First-principles data

Formula, Space group, System, Theory, Remark, Hole mass (harmonic mean over directions) [m_e]
La3Si2CO9F3, Amm2, -, r²SCAN, doubtful, 7.447
Cd2ZnSeTe2, I-4m2, -, TASK, -, 0.296
CdAg2GeTeS3, P1, -, mTASK, -, 0.524
FeWO4Cl, P4/nmm, "sheet, 2 layers", TASK, not the ground state; doubtful, 4.025